First-principles data

Formula  Symmetry  Case  Functional  Remark  Mean electron effective mass [electron masses]
CdLi₂O₄Si  C2/m, monoclinic  -1.2% isotropic strain within the (001) plane  PBE  -  0.43
ordered W₀.₇₅Mo₀.₂₅SeTe  Pmm2, orthorhombic  under uniaxial strain of +1% in the [001] direction  PBEsol  doubtful  0.58
TlPbI₃ (thallium lead iodide)  Pm-3m, cubic  -  WC  -  0.16
rock-salt RbF  Fm-3m  -2% biaxial strain in the (110) plane  PBEsol  -  0.47
C₃Si₂  I-4m2, tetragonal  +2.4% axial strain along [001] at fixed cross-section  r2SCAN  -  0.37
Ge2Ga2O5  P-3m1  at 1 GPa  LDA  -  0.96
Ba₃O₆Y₂  I4/mmm, tetragonal  -  PBEsol  -  1.29
CsBrF  I4/mmm  -  PBE  -  1.50
ordered Ge₀.₅Si₀.₅O₂  P-6m2, hexagonal  -  LAK  -  0.53
GeSc₂Te₄  -  atomically thin sheet, uniaxial ε = +0.8% along the shortest lattice translation  WC  doubtful  1.15
Ge₂HfN₄  P2₁/m, monoclinic  -  PBEsol  -  0.39
BiO₈Sc₂Ta  I-4, tetragonal  -  vdW-DF2  -  1.57